DFT results

an extra Rh atom in densified amorphous SiO2 (charge +1, Fermi level at mid-gap, mean over cells' lowest sites) was studied in PBEsol on r2SCAN geometries (remark: not checked against measurements; the glass is a bond-switching model), where its E_sol vs. bulk Rh equals 4.44 eV and its E_sol (ref. free Rh atom) equals -2.23 eV.

The Sr_Hf defect in HZO in Pc (total magnetic moment 1 μB for q = +1 and 0 μB for q = 0) was studied in HISS + one-dimensional multiphonon theory with HSE06 coupling (remark: the same atoms are lower as another defect; the host also self-traps holes; such values missed their lab check badly, and real capture can be far faster), where its direct non-radiative multiphonon capture cross-section for holes at 300 K, defect initially in charge state 0 equals 1.5e-14 cm².